At the rev-vdW-DF2 level, SiH4 adsorbed on Si-terminated tetragonal WSi2(112) precovered with 18.5 W per nm² (1.24 nm² cell) (remark: an adsorbed state may be short-lived; it may split as it lands; the layer is metastable) shows a shortest Si-W distance (adsorbate Si, surface W) of 2.61 Å, a shortest H-W distance (adsorbate H, surface W) of 1.81 Å and a length of the longest Si-H bond within the adsorbed species of 1.77 Å.